DFT results

[DFT-PBEsol] Ca2CoO3 (P-3m1): magnetization M = 0.50 μB per atom
[SevenNet-0 (machine-learned potential)] SrMgAl3 (I-4m2): bulk modulus B = 42 GPa